Simulation summary

r2SCAN gives H_i in a-In-Ga-Zn-O (In:Ga:Zn = 1:1:4) (average for O sites with 2 In, 1 Ga and 1 Zn nearest neighbors) (remark: a learned potential made the glass; not checked against measurements) a relative site energy versus the average O site (q = +1) of 0.21 eV.

r2SCAN gives interstitial H in amorphous In-Ga-Zn oxide (In:Ga:Zn = 2:1:2) (mean over O sites bonded to 1 In + 2 Ga) (remark: a learned potential made the glass; not checked against measurements) a relative site energy versus the average O site (q = +1) of 0.18 eV.

r2SCAN gives oxygen vacancy in amorphous In–Zn–O (In:Zn = 2:1) (arithmetic mean over O sites with 4-fold coordination by In) (remark: a learned potential made the glass; not checked against measurements) a relative site energy versus the average O site (q = +2) of 0.07 eV.

r2SCAN gives an O vacancy in amorphous InGaZnO4 (cooled at 3 K/ps) (mean over O sites bonded to 1 Ga + 2 Zn) (remark: a learned potential made the glass; not checked against measurements) a relative site energy versus the average O site (q = +2) of 0.15 eV.

r2SCAN gives oxygen vacancy in amorphous In–Ga–O (In:Ga = 3:1) (mean over O[3In+1Ga] environments) (remark: a learned potential made the glass; not checked against measurements) a relative site energy versus the average O site (q = +2) of 0.03 eV.

r2SCAN predicts that V_O in a-In-Ga-Zn-O (In:Ga:Zn = 1:3:2) (average for O sites with 1 In, 1 Ga and 1 Zn nearest neighbors) (remark: a learned potential made the glass; not checked against measurements) has a relative site energy versus the average O site (q = +2) of 0.00 eV.

r2SCAN gives interstitial H in amorphous In-Ga-Zn oxide (In:Ga:Zn = 3:1:1) (mean over O sites bonded to 2 In + 1 Ga) (remark: a learned potential made the glass; not checked against measurements) a relative site energy versus the average O site (q = +1) of -0.05 eV.

r2SCAN gives an O vacancy in amorphous In-Ga-Zn oxide (In:Ga:Zn = 4:1:1) (mean over O sites bonded to 2 In + 2 Zn) (remark: a learned potential made the glass; not checked against measurements) a relative site energy versus the average O site (q = +2) of -0.08 eV.

r2SCAN gives H_i in a-Ga-Zn-O (Ga:Zn = 1:1) (mean over O[1Ga+3Zn] environments) (remark: a learned potential made the glass; not checked against measurements) a relative site energy versus the average O site (q = +1) of 0.06 eV.

r2SCAN predicts that amorphous Ga2O3 containing an H_i defect (arithmetic mean over O sites with 4-fold coordination by Ga) (remark: a learned potential made the glass; not checked against measurements) has a relative site energy versus the average O site (q = +1) of 0.22 eV.

r2SCAN predicts that V_O in a-In-Ga-Zn-O (In:Ga:Zn = 2:1:1) (mean over O[1In+2Ga] environments) (remark: a learned potential made the glass; not checked against measurements) has a relative site energy versus the average O site (q = +2) of 0.18 eV.

r2SCAN gives H_i in a-In-Ga-Zn-O (In:Ga:Zn = 2:2:1) (average for O sites with 1 In, 1 Ga and 1 Zn nearest neighbors) (remark: a learned potential made the glass; not checked against measurements) a relative site energy versus the average O site (q = +1) of -0.19 eV.

r2SCAN predicts that H_i in a-In-Ga-O (In:Ga = 1:2) (mean over O[1In+2Ga] environments) (remark: a learned potential made the glass; not checked against measurements) has a relative site energy versus the average O site (q = +1) of 0.00 eV.

r2SCAN gives H_i in a-In-Ga-Zn-O (In:Ga:Zn = 3:2:1) (mean over O[2In+1Zn] environments) (remark: a learned potential made the glass; not checked against measurements) a relative site energy versus the average O site (q = +1) of -0.28 eV.